Simulation summary

Q: What does PBEsol ΔSCF on r²SCAN+rVV10 geometries give for a surface N atom (bonded to H and Si, and to Si of the adsorbate; donating an H bond to N; level with the adsorbate-free surface's top heavy atom) beside the adsorbed product of the step N-H* + SiMe3Cl → N-SiMe2Cl* + CH4 on β-Si₃N₄(0001) surface with 6.0 NH₂ and 6.0 NH groups per nm² (coverage 0.67 per nm²) (remark: its lab check passed, but had no case like this; the product may have lower forms)?
A: The N 1s core-electron binding energy (CEBE) from the adsorbate-free substrate's vacuum level on a scale anchored to one measured line is 401.30 eV and the N 1s CLS relative to the substrate component is 0.75 eV.

Q: What does DD-RSH-CAM give for the point defect Si_N in boron nitride (F4̄3m, No. 216) (remark: this method missed its lab check)?
A: The transition level ε(0/−) measured from the VBM is 3.27 eV and the transition level ε(0/−) measured down from the CBM is 3.28 eV.

Q: What does rev-vdW-DF2//r²SCAN+rVV10 give for Al(OMe)3 adsorbed on hydroxylated α-Al2O3(0001), with 15.3 bridging OH per nm² (coverage 0.73 per nm², intact) (remark: not checked against measurements; counts from the monomer, though the vapour can be largely dimers)?
A: The adsorption energy (negative if bound) is -2.46 eV.

Q: What does r²SCAN+rVV10 give for La in place of Hf paired with a vacancy of O at the head-to-tail 90° domain wall on (011) in polar orthorhombic (Pca21) Hf0.5Zr0.5O2 (a twin that exchanges b and c, by the operation (a,c,b), cations ordered in planes that alternate along a, charge +1, defect at (0, 0, 0) and (0.25, -0.25, -0.25) of the non-polar parent's cell, 3-fold O site, one defect per 75 Å² of wall, wall moving with oxygen staying in its cation tetrahedron) (remark: not checked against measurements)?
A: The total barrier to moving the same area of domain wall with no defect present is 0.067 eV.

Q: What does LAK + Boltzmann transport with a constant mean free path give for YPtGe (Pnma, No. 62) (r2SCAN structure, axes b < a < c) (remark: not checked against measurements)?
A: The transverse orbital magnetoresistance Δρ/ρ at Bλ = 100 T nm (averaged over three axes) is 2.4 %, the transverse orbital magnetoresistance Δρ/ρ at Bλ = 1000 T nm (averaged over three axes) is 50 %, the longitudinal orbital MR (three-axis average, field × mean free path = 100 T nm) is 1.4 % and the longitudinal orbital MR (three-axis average, field × mean free path = 1000 T nm) is 24 %.

Task: estimate the HSE06-D3(BJ)//r²SCAN+rVV10 result for the reaction Mn(TMEDA)* + 2 Cl* → Mn vacancy + MnCl2(TMEDA)(g) (TMEDA = tetramethylethylenediamine) at a top Mn atom (originally bonded to 5 Cl) on MnCl₂ (101̄4) (1.58 nm² cell) (remark: not checked against measurements).
Answer: energy change on desorption of the etch product 2.58 eV

Q: What does r²SCAN give for Ti on Si's site in RhSi (Pnma) (remark: not checked against measurements)?
A: The formation energy relative to the most stable Ti site in the extreme Rh-rich limit, where a native defect has zero formation energy is 0.00 eV, the formation energy relative to the most stable Ti site in the extreme Si-rich limit, where a native defect has zero formation energy is 2.79 eV and the relative formation energy of Ti (most stable site = 0) at chemical potentials midway between the two limits is 0.00 eV.

Q: What does r²SCAN give for polar orthorhombic (Pca21) Hf0.5Zr0.5O2 with Ce on 6.25% of the cation sites ((001) film at +2% biaxial strain, one quasi-random Hf15Zr15Ce2O64 cell, uniform polarization reversal with oxygen crossing the cation planes, through Pbcm) (remark: the same calculation in r2SCAN+rVV10 missed its lab check; real films switch at far lower fields)?
A: The intrinsic E_c from the steepest slope of the path (forward) is 15.8 MV/cm and the backward intrinsic coercive field (maximum-slope estimate from the switching path) is 15.7 MV/cm.

Task: estimate the PBEsol + Landauer transport result for the (31-42) twin boundary in hcp Ru (remark: the same calculation in r2SCAN missed its lab check).
Answer: resistance-area product 0.844 fΩ m², mean electron reflection probability 56.5 % and area-normalized Landauer conductance 0.6694 ×10¹⁵ S/m²

Q: What does r²SCAN on r²SCAN+rVV10 geometries give for a Si atom (in Cl2Si; bonded to 2 Cl, and to 3 Rh of the surface; one of 2 alike) of reacted Si2Cl6 (split into 2 × Cl2Si (on Rh) and 2 × Cl (on Rh)) on pristine Rh(111) (coverage 1.01 per nm²) (remark: other products may be lower)?
A: The Bader effective charge of silicon in the ground state is 2.02 e, the Bader atomic charge q(Si) in the core-hole final state, hole charge counted is 1.00 e and the adsorbate Bader electron gain in the core-hole state (overstates charge transfer) is 1.60.

Q: What does rev-vdW-DF2//PBE0-D3(BJ) give for the gas-phase reaction RuOF2 → RuOF + F (remark: not checked against measurements; a ground state's spin is unsure)?
A: The enthalpy change for the reaction at 298 K is 463.5 kJ/mol.

Task: estimate the PBE0-D3(BJ)//ωB97X-D3(BJ) result for gaseous AlH3(PMe3) (name: trihydrido(trimethylphosphine)aluminium) (remark: not checked against measurements; the ion is at best metastable).
Answer: anion VDE (anion is a weakly bound complex of fragments) 1.34 eV

Q: What does r²SCAN+rVV10 give for InCp adsorbed on α-cristobalite SiO2(101) with 4.9 single silanols per nm² (coverage 0.61 per nm², intact) (remark: this method missed its lab check)?
A: The adsorption energy (negative if bound) is -0.64 eV.

Task: estimate the transition-state theory on optB88-vdW//r²SCAN+rVV10 result for the reaction C4H10O3P* + H2O → BuPO3H2 + OH* at a full inhibitor layer of butylphosphonic acid (bound by BuPO3H2 + OH* → PC4H10O3* + H2O; 3.4 per nm²) on OH-terminated amorphous TiO₂ (4.1 OH nm⁻²) (1.46 nm² cell, gas at 10 Pa) (remark: r2SCAN+rVV10 missed its lab check on layers' densities and losses; an unconfirmed saddle; one patch of a glass that a learned potential made; the loss may only thin the layer; the products lie above the transition state; the saddle covers only an earlier part of the step; the saddle covers only part of the step; the top comes before the co-reactant splits; with estimated vibrations).
Answer: log10(net TOF / s⁻¹) at 150 °C, without competing reactions -12.8, log10(net TOF / s⁻¹) at 250 °C, without competing reactions -9.9, log10(net TOF / s⁻¹) at 350 °C, without competing reactions -8.0 and log10(net TOF / s⁻¹) at 450 °C, without competing reactions -6.6

Task: estimate the r²SCAN result for interstitial Sn in wurtzite GaN (P63mc) (in the lowest form on its migration path) (remark: a rival form or path lies close; not checked against measurements).
Answer: relaxation volume (charge state +2, electron reservoir at the VBM) 27.2 Å³ and relaxation volume (charge state +2, electron reservoir at the CBM) 38.6 Å³

Task: estimate the rev-vdW-DF2 result for adsorbed atomic Si on Al-terminated RuAl(100) (remark: this method missed its lab check).
Answer: formation energy relative to SiH₄(g) and H₂(g) 0.03 eV

Task: estimate the GGA-PBEsol result for Co at the Σ7 (321)[-111] symmetric tilt grain boundary in bcc W (1.06 solute atoms per nm²) (remark: the same calculation in r2SCAN missed its lab check).
Answer: ΔE_seg of the lowest-energy segregation site vs. the most stable bulk W site (negative = favourable) -1.36 eV

Q: What does self-consistent HSE06 on r²SCAN+rVV10 geometries give for an MFM capacitor at V = 0 (film: Pca21 HfO₂ (001), both electrodes: Pt (111)) (8 cation planes thick, fcc Pt strained to fit the film, abrupt single-domain model, polarization counted from cubic fluorite) (remark: not checked against measurements; the electrode is strained by up to 6.2%; an electrode reconstructed; a hybrid is unreliable in the metal)?
A: The out-of-plane electric field E_z inside the film (negative if antiparallel to P) is 1.1 MV/cm.

Task: estimate the rev-vdW-DF2 result for SiH2I adsorbed on Mo(110) (remark: some starts fell apart, so it may be short-lived).
Answer: closest Si(ads)–Mo(surf) contact 2.50 Å, closest H(ads)–Mo(surf) contact 1.85 Å, maximum Si-H bond length within the adsorbate 1.74 Å and Si-I bond length of the adsorbed species 2.47 Å

Q: What does harmonic transition-state theory on RPBE//rev-vdW-DF2 give for the reaction SiHF2* → SiF2* + H* on Si-terminated NiSi2(111)?
A: The log10 of the rate constant of the forward reaction in s⁻¹ at 200 °C is 2.7, the log10 of the rate constant of the forward reaction in s⁻¹ at 300 °C is 4.4, the log10 of the rate constant of the forward reaction in s⁻¹ at 400 °C is 5.5 and the log10 of the reverse rate coefficient in s⁻¹ per surface site at 300 °C, for unit coverages of the reacting species is 6.6.

Task: estimate the DD-RSH-CAM result for the point defect Sn_P in indium phosphide (remark: a charge may not be stable; this method missed its lab check on levels).
Answer: 0–0 transition energy for electron capture starting from charge state 0 0.77 eV, reorganization energy for electron capture by the q = 0 defect 0.23 eV, mean phonon energy E_ph for capture of an electron by the 0 charge state 25 meV, S (Huang–Rhys, lower bound) for e⁻ capture at q = 0 9.3, classical electron capture barrier for charge state 0 0.32 eV and peak emission energy E_em for electron capture at charge 0 (if radiative) 0.54 eV

Q: What does r²SCAN give for a Zn atom (bonded to 4 O; 2.30 Å from the defect) at interstitial H (charge +1; as a hydroxyl; nearest metals Zn at 2.3 Å, Zn at 2.4 Å, Zn at 2.5 Å, Zn at 2.7 Å and Zn at 3.0 Å) in amorphous Ga-Zn mixed oxide with a molar Ga-to-Zn ratio of 1:5 (remark: not checked against measurements; a learned potential made the glass; without the cell's charged background, about 0.2 eV higher per unit of positive charge; with the core hole its sign may differ)?
A: The initial-state Zn 1s core-level shift (CLS) from the mean Zn binding energy in the defect-free film is 0.71 eV and the change in the atom's initial-state Zn 1s binding energy on introducing the defect is 0.36 eV.

Task: estimate the rev-vdW-DF2 result for an adatom of H on the Se face on free-standing monolayer MoSSe (Janus 2H) (remark: the same atoms are lower as another defect; such values missed their lab check).
Answer: transition level ε(+/0) measured from the VBM 0.64 eV, transition level ε(+/0) measured down from the CBM 0.97 eV, vacuum-aligned ε(+1/0) -5.22 eV, transition level ε(0/−) measured from the VBM 1.34 eV, transition level ε(0/−) measured down from the CBM 0.27 eV and vacuum-aligned ε(0/-1) -4.52 eV

Q: What does r²SCAN with semicore states give for an In atom (bonded to 6 O at 2.02 to 2.47 Å) in amorphous In-Ga mixed oxide with a molar In-to-Ga ratio of 1:1 (defect-free, quenched sample 1) (remark: such values missed their lab check, which had only other elements; a learned potential made the glass)?
A: The ¹¹⁵In quadrupole coupling C_Q (eQV_zz/h) is -305 MHz.

Task: estimate the r²SCAN+rVV10 result for F-covered diamond(100) at 4.0 F atoms/nm², starting from the clean (2×1) symmetric-dimer surface (1.01 nm² cell) (remark: r2SCAN+rVV10's magnetism here may be an artefact).
Answer: mean QTAIM (Bader) atomic charge of added F bonded to 1 C -0.67 e and ⟨d(F–C)⟩ for added F bonded to 1 C 1.363 Å

Task: estimate the r²SCAN ΔSCF on r²SCAN+rVV10 geometries result for an F atom (bonded to W, and to Si of the surface; F-W 2.25 Å, F-surface Si 1.68 Å) of intact adsorbed WF6 on bare Pnma-NiSi(010) (shortest cell edge along b) (coverage 0.89 per nm²) (remark: its lab check passed, but had no case like this; the thin slab distorts; the surface is metastable, as it has a lower form; partly dissociated, with a bond stretched by over 18%; at best metastable, as a reacted form is lower).
Answer: F 1s BE (vs. E_F, one-point calibration to experiment) 686.03 eV

Task: estimate the PBE0-D3(BJ)//ωB97X-D3(BJ) result for the gas-phase ion-pair formation e⁻ + TiCl3(StBu) → TiCl2(StBu)⁺ + Cl⁻ + e⁻ (remark: not checked against measurements).
Answer: 0 K thermochemical limit for the reaction 7.83 eV

Q: What does r²SCAN+rVV10 give for one Y atom on free-standing monolayer 1H-MoS2 with a 21.8° tilt boundary of pentagons and heptagons, with Mo-Mo bonds (where it lands, in a periodic sheet of 120 atoms) (remark: the cell has a second, opposite boundary)?
A: The absolute HOMO level on the vacuum scale, atom side is -5.05 eV and the E_LUMO vs. vacuum level on the side with the atom is -4.79 eV.

Task: estimate the HSE result for a regular Si-Si bond near the interface of SiO2 on Si(001) (model 3) (1.6 Å into the Si from interface 1, at a site bonded to 1 O + 3 Si) (remark: one site in one model; one charge is only metastable; this method missed its lab check).
Answer: Fermi level above the amorphous SiO₂ VBM at which charge states +2 and 0 have equal formation energy 2.87 eV, E_c − E(+2/0), amorphous SiO₂ 4.61 eV, E_t − E_v (+1/0), Si -1.00 eV, energy from the +1/0 defect level up to the conduction band minimum of silicon 2.13 eV, Fermi level above the amorphous SiO₂ VBM at which charge states +1 and 0 have equal formation energy 2.42 eV and E_c − E(+1/0), amorphous SiO₂ 5.05 eV

Task: estimate the PBEsol ΔSCF on r²SCAN+rVV10 geometries result for an O atom (in CO; bonded to C) of reacted CO (inserted into a surface Si-Si bond) on silicon (100) surface in the 2×1 reconstruction with one hydrogen atom bonded to each dimer atom (coverage 0.85 per nm²) (remark: other products may be lower; less sure, as electrons probably drifted into a level that the hole pulls down).
Answer: O 1s core-electron binding energy (CEBE) from the adsorbate-free substrate's vacuum level on a scale anchored to one measured line 535.59 eV

Q: What does LAK on r²SCAN geometries give for an O atom (bonded to 1 In and 2 Ga at 1.83 to 2.12 Å) in amorphous In-Ga mixed oxide with a molar In-to-Ga ratio of 1:5 (defect-free, quenched sample 2) (remark: such values missed their lab check; a learned potential made the glass)?
A: The C_Q (e²qQ/h) of ¹⁷O is 5.96 MHz.

Q: What does r²SCAN give for Ga at the Σ3 (111)[1-10] symmetric tilt grain boundary in fcc Cu (one solute atom per 0.66 nm²) (remark: only its sign was checked against measurements)?
A: The solute-induced change in the work of separation per solute atom in the Rice-Wang model, lowest-energy site on either fracture surface (negative = embrittling) is -0.49 eV and the W_sep(segregated) − W_sep(clean), solute at the lowest-energy site on either fracture surface is -0.12 J/m².